Q: What does GGA-PBEsol give for monoclinic HfTi₂Nb₃N₆ [#12]?
A: The DOS within ~0.4 eV of EF is 0.420 states/eV per atom.

Q: What does GGA-PBEsol give for LiAg3 [Fm-3m]?
A: The DOS within ~0.4 eV of EF is 0.286 states/eV per atom.

Q: What does GGA-PBEsol give for tetragonal HfZrN₂ [#123]?
A: The DOS within ~0.4 eV of EF is 0.316 states/eV per atom, the G_Hill is 164.3 GPa, the Young's modulus (Voigt–Reuss–Hill average) is 412.5 GPa, the mixing energy relative to HfN and ZrN in the Fm3̄m structure is 2.889 meV atom⁻¹, the νH is 0.255 and the polycrystalline longitudinal sound velocity is 6.839 km/s.

Task: estimate the r²SCAN result for monoclinic PtSSe [#12].
Answer: DOS within ~0.4 eV of EF 0.150 states/eV per atom

Task: estimate the PBE+D3(BJ) result for a bromine-on-sulfur substitution (BrS) in 1T-NbS₂ (biaxial ε∥ = +1% on (0001), doping level 1/18).
Answer: DOS within ~0.4 eV of EF 0.398 states/eV per atom

Task: estimate the GGA-PBE result for a neutral arsenic-on-antimony antisite (AsSb) in CuPt-ordered Ga₂AsSb [#160] (28 atoms per supercell).
Answer: DOS within ~0.4 eV of EF 0.044 states/eV per atom

Q: What does rSCAN give for trigonal Sc₂NiAl₃ [#164]?
A: The DOS within ~0.4 eV of EF is 0.344 states/eV per atom.

Q: What does GGA-PBE give for an antimony-on-sulfur substitution (SbS) in trigonal Pt₃SSe₅ [#156] (1-in-4 replacement)?
A: The DOS within ~0.4 eV of EF is 0.237 states/eV per atom.

Task: estimate the GGA-PBE result for tetragonal Sn₂CGe [#115].
Answer: DOS within ~0.4 eV of EF 0.219 states/eV per atom

Task: estimate the BLYP result for orthorhombic TiSi [#65].
Answer: DOS within ~0.4 eV of EF 0.584 states/eV per atom

Task: estimate the GGA-PBEsol result for hexagonal CsVF₄ [#189].
Answer: DOS within ~0.4 eV of EF 0.476 states/eV per atom, spin polarization near EF 100 % and largest on-site spin moment 1.451 μ_B

Q: What does PBE+D3(BJ) give for a neutral Ta vacancy in TaMoS2Se2 [P-6m2] (24-atom cell)?
A: The DOS within ~0.4 eV of EF is 0.396 states/eV per atom.